DFT results

GGA-PBEsol run on HfRhSi (space group No. 62), neutral Rh monovacancy, 24-atom simulation cell finished: density of electronic states g(E) within roughly 0.4 eV on either side of the Fermi level = 0.633 states/eV per atom
GGA-PBEsol run on In3AsSb2 (space group No. 8), neutral In-on-As antisite defect (5-fold site), 24-atom simulation cell finished: density of electronic states g(E) within roughly 0.4 eV on either side of the Fermi level = 0.383 states/eV per atom
HSE06 hybrid DFT run on CuAl2-type FeGe2, Cr at the Ge position, site fraction 1/16 finished: density of electronic states g(E) within roughly 0.4 eV on either side of the Fermi level = 0.253 states/eV per atom, spin polarisation in the vicinity of the Fermi level = 15.15 %, highest spin magnetic moment among all atomic sites = 3.377 μB
optB88-vdW run on La2Ir4Sn3Ge (space group No. 115), neutral Ge-on-Sn antisite defect (4-fold site), 30-atom simulation cell finished: density of electronic states g(E) within roughly 0.4 eV on either side of the Fermi level = 0.579 states/eV per atom
HSE06 hybrid DFT run on Ta2WSnS8 (space group P1), Se substituting for S (site 4 of 8), 1 in 16 finished: density of electronic states g(E) within roughly 0.4 eV on either side of the Fermi level = 0.254 states/eV per atom
r2SCAN meta-GGA run on Hf5TiZr2O2 (space group No. 139) finished: density of electronic states g(E) within roughly 0.4 eV on either side of the Fermi level = 0.719 states/eV per atom, energy relative to the composition-weighted average of Hf3ZrO and Ti3ZrO in their Pm-3m forms = 9.330 meV atom⁻¹
HSE06 hybrid DFT run on La5Si3O (space group No. 69), neutral La monovacancy (14-fold site), 36-atom simulation cell finished: density of electronic states g(E) within roughly 0.4 eV on either side of the Fermi level = 0.543 states/eV per atom
SOGGA run on Hf4V4Si3Ge (space group No. 38) finished: density of electronic states g(E) within roughly 0.4 eV on either side of the Fermi level = 0.580 states/eV per atom
WC run on BaCa2Au2 (space group No. 36), neutral Au monovacancy (7-fold site), 30-atom simulation cell finished: density of electronic states g(E) within roughly 0.4 eV on either side of the Fermi level = 0.681 states/eV per atom
HSE06 hybrid DFT run on RhPd3Te6 (space group R3), In substituting for Pd (site 2 of 3), 1 in 12 (remark: doubtful) finished: density of electronic states g(E) within roughly 0.4 eV on either side of the Fermi level = 0.396 states/eV per atom
HSE06 hybrid DFT run on Nb6Zn7 (space group R-3m) finished: density of electronic states g(E) within roughly 0.4 eV on either side of the Fermi level = 0.438 states/eV per atom
r2SCAN+SOC run on Ti5Ru6Sb (space group No. 71), neutral Ru monovacancy (next to 6 Ru, 1 Sb and 7 Ti), 24-atom simulation cell (remark: doubtful: the average over energy may be far from the value at the Fermi level itself, and can even change the other way) finished: density of electronic states g(E) within roughly 0.4 eV on either side of the Fermi level = 0.226 states/eV per atom
HISS run on Ca2Pt3CuAs4 (space group No. 21) finished: density of electronic states g(E) within roughly 0.4 eV on either side of the Fermi level = 0.266 states/eV per atom
r2SCAN meta-GGA run on Ru2Si (space group No. 62), Pb at the Ru position (site 1 of 2), 6.25% Pb doping finished: density of electronic states g(E) within roughly 0.4 eV on either side of the Fermi level = 0.706 states/eV per atom
HSE06 hybrid DFT run on BaPtZn (space group P63/mmc), Sr substituting for Ba, 1 in 8 (remark: doubtful) finished: density of electronic states g(E) within roughly 0.4 eV on either side of the Fermi level = 0.316 states/eV per atom
HSE06 hybrid DFT run on Pd13Te3 (space group No. 227), P at the Te position (site 1 of 2), site fraction 1/6 finished: density of electronic states g(E) within roughly 0.4 eV on either side of the Fermi level = 0.413 states/eV per atom